Computed values

formula  case  method  d_Ti-O (new bond, final state) [Å]
hydroxylated anatase TiO2(001), OH_t density = 4.7 nm⁻² (t = terminal)  reaction OH* + tBuOH → OtBu* + H2O (surface group's replacement), 1.28 nm² cell  r2SCAN+rVV10  1.81